DFT results

| formula | space group | case | theory | remark | Sn 3d BE shift vs. pristine crystal [eV] |
|---|---|---|---|---|---|
| rutile tin(IV) oxide | P4₂/mnm, #136 | point defect Zr_Sn, charge 0, atom: Sn with 6 O at 2.05 to 2.07 Å, 3.7 Å from the defect | PBEsol ΔSCF on r2SCAN geometries | such values missed their lab check, which had only other elements | -0.01 |